With rev-vdW-DF2, we obtain for NH2 adsorbed on Mo(110) precovered with 2.9 (CH3)3CN per nm² (1.75 nm² cell) a net Bader charge on the adsorbate of -0.53 e, a work function change on adsorption of -0.09 eV and a highest harmonic wavenumber of the adsorbate of 3420 cm-1.
Calculations on a vacant O site (Va_O) in theta-aluminum(III) oxide (charge +1, spin 1/2, on the O site with 3 Al at a mean 1.83 Å, about Cs symmetry, nucleus: Al with 5 O at 1.84 to 1.97 Å, 3.43 Å from the atom with the most spin, mean of 2 alike) with PBEsol on HSE06 geometries (remark: this charge is never the stable one; the isotropic part lacks core polarization) yield an isotropic ²⁷Al hyperfine coupling a of 54.3 MHz and an axial ²⁷Al hyperfine coupling b (A∥ = a + 2b) of 6.08 MHz.